Calculated properties

With DD-PBE0 on HSE06 geometries, we obtain for Sc substituting for Hf adjacent to Ti substituting for Hf (ScHf–TiHf) in m-hafnium dioxide (charge 0, spin 1/2, about C1 symmetry, nucleus: Sc with 7 O at 2.12 to 2.32 Å, part of the defect, 2.19 Å from the atom with the most spin) (remark: a lower, rearranged state exists) a net unpaired spin inside the atomic Voronoi polyhedron of -0.008 electrons.

Calculations on the reaction O-H* + ZrCp(NMe2)3 → O-Zr(C5H5)(NMe2)2* + HNMe2 (first ligand exchange) on hydroxylated bixbyite In₂O₃(111) surface with a bridging OH density of 3.4 nm⁻² (surface cell area 1.78 nm²) with rev-vdW-DF2//r²SCAN+rVV10 (remark: r2SCAN+rVV10 missed its lab check on barriers; a barrierless path may exist; the path ends above the lowest product, and the step's own rise may be far lower) yield an overall barrier height, largest energy difference between any state and a later, higher one, counting desorption of 0.83 eV.

Calculations on the reaction O-Si(OH)(OEt)2* + H2O → O-Si(OH)2(OEt)* + EtOH (co-reactant's ligand exchange; following O-H* + Si(OEt)4 → O-Si(OEt)3* + EtOH and then O-Si(OEt)3* + H2O → O-Si(OH)(OEt)2* + EtOH; the grafted Si is bonded to one O of the surface) on α-cristobalite SiO₂(101) with a single-silanol density of 4.9 nm⁻² (1.63 nm² surface cell) with transition-state theory on HSE06-D3(BJ)//r²SCAN+rVV10 (remark: r2SCAN+rVV10 missed its lab check on barriers; a higher saddle may lie on the way) yield a lg(k/s⁻¹) for passage over the barrier from the adsorbed state at 300 °C of 0.9 and a lg(k/s⁻¹) for passage over the barrier from the adsorbed state at 400 °C of 2.5.

Calculations on B on Al's site next to Si on Al's site in wurtzite AlN (space group P63mc) (charge 0, spin 1/2, about C1 symmetry, nucleus: Si with 4 N at 1.69 to 1.80 Å, part of the defect, 3.78 Å from the atom with the most spin) with DD-PBE0 on HSE06 geometries (remark: the isotropic part lacks core polarization) yield an isotropic hyperfine constant a(²⁹Si) of 0.20 MHz and an A_dip(²⁹Si) (A∥ = A_iso + 2A_dip) of -0.15 MHz.